Simulation summary

Q: What does LDA give for a parallel bilayer of SnS2 on HfS2 in AbC CaB stacking (sites lettered from the bottom, anions in capitals, strained to a common lattice) (remark: not checked against measurements)?
A: The relative energy with respect to AbC AbC stacking is 70.61 meV per unit cell, the vertical separation between the closest atomic planes of neighboring layers is 3.478 angstrom and the electrostatic potential jump from the vacuum below to the vacuum above is 131.7 mV.